Simulation summary

We ran DFT (r2SCAN) on Ba3Pd4Ga4 (space group I-43m, no. 217) and found that its electrons per atom (filled shells, Ba 5p) is 5.9, its band centre from the Fermi level (filled shells, Ba 5p) is -13.88 eV, its electrons per atom (filled shells, Pd 4d) is 9.3, its band centre from the Fermi level (filled shells, Pd 4d) is -3.24 eV, its electrons per atom (filled shells, Ga 4s) is 1.5 and its band centre from the Fermi level (filled shells, Ga 4s) is -6.17 eV.
We ran DFT (r2SCAN) on Y4CoAg3 (space group P4/mmm, no. 123) and found that its unscreened plasma energy of free electrons is 4.56 eV, its least unscreened plasma energy over polarisations is 4.19 eV, its lowest plasmon is 11.77 eV, its plasmonic quality −ε1/ε2 at 633 nm is 0.16, its sunlight absorbed by an opaque piece is 43 % and its daylight through a 10 nm film is 46 %.
When Sc3AsTe2 (space group C2/c, no. 15) is calculated with DFT (r2SCAN), the wavelength (dip in reflectance) is 680 nm and the reflectance (dip in reflectance) is 22 %.
When LaRhCuGa2 (space group I-4m2, no. 119) is calculated with DFT (r2SCAN), the electrons per atom (filled shells, Cu 3d) is 9.7, the band centre from the Fermi level (filled shells, Cu 3d) is -3.33 eV, the electrons per atom (filled shells, Ga 4s) is 1.2, the band centre from the Fermi level (filled shells, Ga 4s) is -6.87 eV, the electrons per atom (filled shells, Ga 4p) is 2.2 and the band centre from the Fermi level (filled shells, Ga 4p) is -2.68 eV.
When In3SbTe6 (space group P21/m) is calculated with hybrid DFT (HSE06), the calculated least direct gap is 0.58 eV, the calculated band gap with spin-orbit coupling is 0.35 eV and the calculated least direct gap with spin-orbit coupling is 0.47 eV.
We ran DFT (r2SCAN) on C18H19BrO2 (space group P21, no. 4) and found that its r2SCAN gap without the coupling is 2.84 eV.
When Cs2GeO3 (caesium metagermanate) (space group P21/c, no. 14) is calculated with hybrid DFT (HSE06), the calculated band gap is 4.8 eV.
When Rb2LiLa(BO3)2 (space group P21/c) is calculated with DFT (r2SCAN), the formation energy is -2.7 eV/atom.
When C9H16B9CoP2 (space group P-1, no. 2) is calculated with r²SCAN+rVV10, the distance to the next valence band is 0.17 eV.
We ran hybrid DFT (HSE06) on Ca3PuN4 (space group P2/c) and found that its calculated band gap is 1.8 eV.
We ran r²SCAN+rVV10 on LaIn2Sb (space group P4/mmm) and found that its mean Bader charge (La) is 1.33 e, its mean Bader charge (In) is -0.20 e and its mean Bader charge (Sb) is -0.94 e.
We ran DFT (r2SCAN) on LaY2 (space group C2/m, no. 12) and found that its field gradient Vzz (La) is -6.73 ×10²¹ V/m², its field gradient's asymmetry (La) is 0.29, its quadrupole coupling size (La) is 33.5 MHz and its highest NQR line (La) is 7.13 MHz.